DFT results

Li2AgPS4 [I-42m] by RPA@r²SCAN → energy of formation -0.9 eV/atom
YInSe2S [Cc, #9] by DFT-PBEsol → computed band gap 1.3 eV
TaMoCN [P-3m1, #164] by GAM → computed band gap 0.0 eV
Ba2ZrPbO6 [Fm-3m], -0.5% uniaxial strain along [111] by DFT-r2SCAN → lattice constant a 8.476 Å, density 7.298 g/cm³, mean distance to the nearest neighbour 2.271 Å, shortest distance from Ba to its first shell of neighbours 2.989 Å, longest distance from Ba to its first shell of neighbours 3.003 Å, mean transverse strain 0.136 %
Mg4ZnCdO6 [C2/m, #12] by DFT-PBEsol → bulk modulus 157 GPa
Zr4In3 [P6/mmm, #191] by DFT-HSE06 → bulk modulus 105 GPa
CsH2As [C2, #5] by r²SCAN+D4 (remark: without LO-TO splitting) → top optical phonon 2048 cm-1
HfPtS2Se2 [Cm] by PET-MAD-S 1.6+D3(BJ) (machine-learned potential) (remark: doubtful: the cells may differ in a second way, such as a distortion that only some of them made, so their differences needn't come from the stated change) → bulk modulus 38 GPa